Computed values

crystal  symmetry  system  method  work function Φ [eV]
V5Ge3(101)  I4/mcm  terminated by V over Ge  r2SCAN  4.25
AgCr2Te4(111)  Fd-3m  terminated by Ag over 3 Te  r²SCAN+rVV10  5.60
La2Ni2SbAs(10-11)  P-6m2  terminated by half a layer of La over Ni  r2SCAN  2.75
Ti3AlO(010)  Cmcm  terminated by half a layer of O over Ti  r2SCAN  3.59
Ca4Ir8As7(001)  P2_1/m  terminated by half a layer of Ca over Ir  r2SCAN  3.35
full-Heusler Ni2HfSn(110)  -  terminated by Ni2HfSn over Ni2HfSn  r2SCAN  4.22
Co21Ge2B6(100)  Fm-3m  terminated by B over 2 Ge  r2SCAN  4.84
Ag2Ga  P-62m  (11-20) surface, ending in Ga (out of 3 Ga) over 2 Ag  r2SCAN  4.49
Ti3ZnO  Cmcm  (010) surface, ending in half a plane of O over Ti  r2SCAN  3.92
Ba6As2PN(011)  P2_1/c  terminated by half a layer of Ba over Ba  r²SCAN+rVV10  2.77
YIr2Si2  P4/nmm  (001) surface, ending in half a plane of Y over Ir  r2SCAN  3.00
Ca3BiO6(10-11)  R-3  terminated by half a layer of Bi over CaO2  r2SCAN  4.64
HfBe(010)  Cmcm  terminated by Hf over Be  r2SCAN  3.39
ScCu2Si2  I4/mmm  (001) surface, ending in 2 Cu over Si  r2SCAN  4.40
BiFeO4(101)  I4_1md  terminated by O over BiO2, O and Fe  r2SCAN  6.07
CaC6  R-3m  (0001) surface, ending in half a plane of Ca over 6 C  r2SCAN  3.14